According to r²SCAN+rVV10//rev-vdW-DF2, the dissociation step *RuCl2(CO)3 → *RuCl2(CO)2 + *CO on the (0001) facet of Ru (remark: this method puts whole depositions too far uphill) has a ΔE_rxn (species adsorbed separately) of -0.75 eV.